Simulation summary

Boltzmann equation in r2SCAN+U+rVV10, with La's mass set to 88.9 run on lanthanum molybdenum oxide (LaMoO3) (Pnma), temperature: 300, grain: 20, mass of: La, mass: 88.9 finished: mean phonon Γ/ω at room temperature (r2SCAN+U BTE, atomic mass of one species altered) = 1.90 %, off-diagonal fraction of the phonon thermal conductivity at room temperature in an r2SCAN+U BTE calculation with the mass of one atomic species changed = 7.00 %, τ_4ph⁻¹/τ_tot⁻¹ of heat-carrying modes (300 K, BTE, r²SCAN+U, modified mass for one element) = 8.0 %, phonon mean free path at 50% cumulative lattice thermal conductivity at room temperature (BTE, r2SCAN+U, one element's mass changed) = 31.4 nm
Boltzmann equation in r2SCAN+U, with Ta's mass set to 41.5 run on magnesium nickel tantalum oxide (Mg2Ni2Ta2O9) (P-3c1), temperature: 300, grain: 50, mass of: Ta, mass: 41.5 finished: mean phonon Γ/ω at room temperature (r2SCAN+U BTE, atomic mass of one species altered) = 1.70 %, off-diagonal fraction of the phonon thermal conductivity at room temperature in an r2SCAN+U BTE calculation with the mass of one atomic species changed = 7.48 %, τ_4ph⁻¹/τ_tot⁻¹ of heat-carrying modes (300 K, BTE, r²SCAN+U, modified mass for one element) = 4.0 %, phonon mean free path at 50% cumulative lattice thermal conductivity at room temperature (BTE, r2SCAN+U, one element's mass changed) = 42.6 nm
Boltzmann equation in r2SCAN+U, with Te's mass set to 209 run on NiO4Te (I41md), temperature: 300, mass of: Te, mass: 209.0 finished: mean phonon Γ/ω at room temperature (r2SCAN+U BTE, atomic mass of one species altered) = 1.11 %, off-diagonal fraction of the phonon thermal conductivity at room temperature in an r2SCAN+U BTE calculation with the mass of one atomic species changed = 2.10 %, τ_4ph⁻¹/τ_tot⁻¹ of heat-carrying modes (300 K, BTE, r²SCAN+U, modified mass for one element) = 3.7 %, phonon mean free path at 50% cumulative lattice thermal conductivity at room temperature (BTE, r2SCAN+U, one element's mass changed) = 75.5 nm
Boltzmann equation in r2SCAN+U, with Mg's mass set to 89 run on magnesium molybdenum oxide (MgMo2O4) (Fd-3m), temperature: 300, mass of: Mg, mass: 89.0 finished: mean phonon Γ/ω at room temperature (r2SCAN+U BTE, atomic mass of one species altered) = 0.50 %, off-diagonal fraction of the phonon thermal conductivity at room temperature in an r2SCAN+U BTE calculation with the mass of one atomic species changed = 1.37 %, τ_4ph⁻¹/τ_tot⁻¹ of heat-carrying modes (300 K, BTE, r²SCAN+U, modified mass for one element) = 20.8 %, phonon mean free path at 50% cumulative lattice thermal conductivity at room temperature (BTE, r2SCAN+U, one element's mass changed) = 99.7 nm
Boltzmann equation in r2SCAN+U, with O's mass set to 39 run on potassium nickel oxide (K2NiO2) (I4/mmm), temperature: 300, grain: 20, mass of: O, mass: 39.0 finished: mean phonon Γ/ω at room temperature (r2SCAN+U BTE, atomic mass of one species altered) = 3.03 %, off-diagonal fraction of the phonon thermal conductivity at room temperature in an r2SCAN+U BTE calculation with the mass of one atomic species changed = 5.64 %, τ_4ph⁻¹/τ_tot⁻¹ of heat-carrying modes (300 K, BTE, r²SCAN+U, modified mass for one element) = 23.0 %, phonon mean free path at 50% cumulative lattice thermal conductivity at room temperature (BTE, r2SCAN+U, one element's mass changed) = 10.6 nm
Boltzmann equation in r2SCAN+U, with Ra's mass set to 137.3 run on RaCuCdF7 (P21/c), temperature: 300, mass of: Ra, mass: 137.3 finished: mean phonon Γ/ω at room temperature (r2SCAN+U BTE, atomic mass of one species altered) = 5.29 %, off-diagonal fraction of the phonon thermal conductivity at room temperature in an r2SCAN+U BTE calculation with the mass of one atomic species changed = 43.40 %, τ_4ph⁻¹/τ_tot⁻¹ of heat-carrying modes (300 K, BTE, r²SCAN+U, modified mass for one element) = 18.7 %, phonon mean free path at 50% cumulative lattice thermal conductivity at room temperature (BTE, r2SCAN+U, one element's mass changed) = 9.2 nm
Boltzmann equation in r2SCAN+U, with La's mass set to 40 run on CaLaMnNbO6 (Pc), temperature: 300, mass of: La, mass: 40.0 finished: mean phonon Γ/ω at room temperature (r2SCAN+U BTE, atomic mass of one species altered) = 3.66 %, off-diagonal fraction of the phonon thermal conductivity at room temperature in an r2SCAN+U BTE calculation with the mass of one atomic species changed = 25.48 %, τ_4ph⁻¹/τ_tot⁻¹ of heat-carrying modes (300 K, BTE, r²SCAN+U, modified mass for one element) = 13.6 %, phonon mean free path at 50% cumulative lattice thermal conductivity at room temperature (BTE, r2SCAN+U, one element's mass changed) = 23.6 nm
Boltzmann equation in r2SCAN+U, with Pt's mass set to 58.7 run on platinum vanadium oxide (PtVO3) (P-1), temperature: 300, mass of: Pt, mass: 58.7 finished: mean phonon Γ/ω at room temperature (r2SCAN+U BTE, atomic mass of one species altered) = 2.47 %, off-diagonal fraction of the phonon thermal conductivity at room temperature in an r2SCAN+U BTE calculation with the mass of one atomic species changed = 4.96 %, τ_4ph⁻¹/τ_tot⁻¹ of heat-carrying modes (300 K, BTE, r²SCAN+U, modified mass for one element) = 7.8 %, phonon mean free path at 50% cumulative lattice thermal conductivity at room temperature (BTE, r2SCAN+U, one element's mass changed) = 43.0 nm
Boltzmann equation in r2SCAN+U, with Ba's mass set to 40 run on BaCr2O4 (Pmmn), temperature: 300, mass of: Ba, mass: 40.0 finished: mean phonon Γ/ω at room temperature (r2SCAN+U BTE, atomic mass of one species altered) = 0.79 %, off-diagonal fraction of the phonon thermal conductivity at room temperature in an r2SCAN+U BTE calculation with the mass of one atomic species changed = 2.87 %, τ_4ph⁻¹/τ_tot⁻¹ of heat-carrying modes (300 K, BTE, r²SCAN+U, modified mass for one element) = 2.9 %, phonon mean free path at 50% cumulative lattice thermal conductivity at room temperature (BTE, r2SCAN+U, one element's mass changed) = 61.1 nm
Boltzmann equation in r2SCAN+U, with Mn's mass set to 13.9 run on I2MnO6 (P21), temperature: 300, mass of: Mn, mass: 13.9 finished: mean phonon Γ/ω at room temperature (r2SCAN+U BTE, atomic mass of one species altered) = 2.73 %, off-diagonal fraction of the phonon thermal conductivity at room temperature in an r2SCAN+U BTE calculation with the mass of one atomic species changed = 12.91 %, τ_4ph⁻¹/τ_tot⁻¹ of heat-carrying modes (300 K, BTE, r²SCAN+U, modified mass for one element) = 8.6 %, phonon mean free path at 50% cumulative lattice thermal conductivity at room temperature (BTE, r2SCAN+U, one element's mass changed) = 21.1 nm
Boltzmann equation in r2SCAN+U, with Si's mass set to 72.6 run on Ni2O4Si spinel, temperature: 300, mass of: Si, mass: 72.6 finished: mean phonon Γ/ω at room temperature (r2SCAN+U BTE, atomic mass of one species altered) = 1.01 %, off-diagonal fraction of the phonon thermal conductivity at room temperature in an r2SCAN+U BTE calculation with the mass of one atomic species changed = 2.35 %, τ_4ph⁻¹/τ_tot⁻¹ of heat-carrying modes (300 K, BTE, r²SCAN+U, modified mass for one element) = 3.0 %, phonon mean free path at 50% cumulative lattice thermal conductivity at room temperature (BTE, r2SCAN+U, one element's mass changed) = 106.8 nm
Boltzmann equation in r2SCAN+U, with Cr's mass set to 69.7 run on CuCrO2 (R-3m), temperature: 300, grain: 20, mass of: Cr, mass: 69.7 finished: mean phonon Γ/ω at room temperature (r2SCAN+U BTE, atomic mass of one species altered) = 0.95 %, off-diagonal fraction of the phonon thermal conductivity at room temperature in an r2SCAN+U BTE calculation with the mass of one atomic species changed = 0.20 %, τ_4ph⁻¹/τ_tot⁻¹ of heat-carrying modes (300 K, BTE, r²SCAN+U, modified mass for one element) = 18.9 %, phonon mean free path at 50% cumulative lattice thermal conductivity at room temperature (BTE, r2SCAN+U, one element's mass changed) = 180.0 nm